Simulation summary

| crystal | symmetry | system | theory | remark | average electron effective mass [m_0] |
|---|---|---|---|---|---|
| ZrGeO4 | C2/m | - | r2SCAN meta-GGA | doubtful | 0.58 |
| NbSe2Cl2 | - | sheet, +1% uniaxial strain in its plane, at right angles to a shortest lattice vector | GLLB-SC | - | 1.42 |